Computed values

Formula; Symmetry; Case; Method; net magnetic moment μ [μB/atom]
V2CrInO8; C2/m; -1% biaxial strain parallel to (001); DFT (PBEsol); 0.2